First-principles data

AgAsO2 (space group P21) by AFQMC on cohesion (against r2SCAN) => cohesive energy correction ΔE_coh from AFQMC 0.01 eV per atom
tetragonal LiBO2 by AFQMC on cohesion (against r2SCAN) => cohesive energy correction ΔE_coh from AFQMC 0.00 eV per atom
cubic AlAs by AFQMC on cohesion (against r2SCAN) => cohesive energy correction ΔE_coh from AFQMC 0.04 eV per atom
tetragonal Ag2CdBr4 (silver cadmium bromide) (space group #121) by AFQMC on cohesion (against r2SCAN+rVV10) => cohesive energy correction ΔE_coh from AFQMC -0.08 eV per atom
In4AsP3 (space group Amm2) by AFQMC on cohesion (against r2SCAN) => cohesive energy correction ΔE_coh from AFQMC 0.12 eV per atom
CrVO4-type InPO4 (space group Cmcm) by AFQMC on cohesion (against r2SCAN) => cohesive energy correction ΔE_coh from AFQMC 0.00 eV per atom
zinc-blende GaAs (space group F-43m) by AFQMC on cohesion (against r2SCAN) => cohesive energy correction ΔE_coh from AFQMC 0.09 eV per atom
chalcopyrite CuBSe2 by AFQMC on cohesion (against r2SCAN) => cohesive energy correction ΔE_coh from AFQMC 0.00 eV per atom
cubic TlAlO2 (thallium aluminum oxide) (space group #227) by AFQMC on cohesion (against r2SCAN) => cohesive energy correction ΔE_coh from AFQMC 0.03 eV per atom
wurtzite AlN by AFQMC on cohesion (against r2SCAN) => cohesive energy correction ΔE_coh from AFQMC 0.02 eV per atom
monoclinic Sr2SiS4 (space group #11) by AFQMC on cohesion (against r2SCAN) => cohesive energy correction ΔE_coh from AFQMC 0.04 eV per atom
YCuSeS (space group P3m1) by AFQMC on cohesion (against r2SCAN) => cohesive energy correction ΔE_coh from AFQMC 0.06 eV per atom
Ruddlesden–Popper Sr3Ti2O7 by AFQMC on cohesion (against r2SCAN+rVV10) => cohesive energy correction ΔE_coh from AFQMC -0.34 eV per atom
orthorhombic PbGa2Br4 (lead gallium bromide) (space group #65) by AFQMC on cohesion (against r2SCAN+rVV10) => cohesive energy correction ΔE_coh from AFQMC 0.01 eV per atom
orthorhombic Rb2LiSb (rubidium lithium antimonide) (space group #63) by AFQMC on cohesion (against r2SCAN+rVV10) => cohesive energy correction ΔE_coh from AFQMC -0.05 eV per atom
α-Li3BN2 by AFQMC on cohesion (against r2SCAN) => cohesive energy correction ΔE_coh from AFQMC 0.01 eV per atom
triclinic PtSi3P2 (space group #1) by AFQMC on cohesion (against r2SCAN) => cohesive energy correction ΔE_coh from AFQMC 0.15 eV per atom
SrAgP (space group P63/mmc) by AFQMC on cohesion (against r2SCAN+rVV10) => cohesive energy correction ΔE_coh from AFQMC -0.34 eV per atom
trigonal Na2Pb2Ge2O7 (space group #147) by AFQMC on cohesion (against r2SCAN) => cohesive energy correction ΔE_coh from AFQMC 0.09 eV per atom
monoclinic Sn3S4 (tin sulfide) (space group #12) by AFQMC on cohesion (against r2SCAN+rVV10) => cohesive energy correction ΔE_coh from AFQMC -0.03 eV per atom
Cs2GeCl6 (space group Fm-3m) by AFQMC on cohesion (against r2SCAN+rVV10) => cohesive energy correction ΔE_coh from AFQMC -0.02 eV per atom
trigonal BaMg2Cl6 (barium magnesium chloride) (space group #162) by AFQMC on cohesion (against r2SCAN) => cohesive energy correction ΔE_coh from AFQMC 0.05 eV per atom
rhombohedral Ca2BiGaO6 (calcium bismuth gallium oxide) (space group #146) by AFQMC on cohesion (against r2SCAN) => cohesive energy correction ΔE_coh from AFQMC -0.09 eV per atom
rhombohedral Al3O3N (space group #166) by AFQMC on cohesion (against r2SCAN) => cohesive energy correction ΔE_coh from AFQMC 0.02 eV per atom
layered α-LiAlO2 by AFQMC on cohesion (against r2SCAN) => cohesive energy correction ΔE_coh from AFQMC 0.02 eV per atom
GeSiO4 (space group I-4) by AFQMC on cohesion (against r2SCAN) => cohesive energy correction ΔE_coh from AFQMC 0.03 eV per atom
Ruddlesden–Popper antiperovskite Li7O2Br3 by AFQMC on cohesion (against r2SCAN) => cohesive energy correction ΔE_coh from AFQMC 0.11 eV per atom
tetragonal Ca2BeN2 (calcium beryllium nitride) (space group #139) by AFQMC on cohesion (against r2SCAN) => cohesive energy correction ΔE_coh from AFQMC -0.21 eV per atom
wurtzite ZnTe (space group P63mc) by AFQMC on cohesion (against r2SCAN) => cohesive energy correction ΔE_coh from AFQMC 0.03 eV per atom
Sr4SbAsO (space group I4mm) by AFQMC on cohesion (against r2SCAN+rVV10) => cohesive energy correction ΔE_coh from AFQMC -0.27 eV per atom
GaGeAs (space group Imm2) by AFQMC on cohesion (against r2SCAN+rVV10) => cohesive energy correction ΔE_coh from AFQMC -0.08 eV per atom
orthorhombic RbSrI3 (rubidium strontium iodide) (space group #63) by AFQMC on cohesion (against r2SCAN+rVV10) => cohesive energy correction ΔE_coh from AFQMC -0.05 eV per atom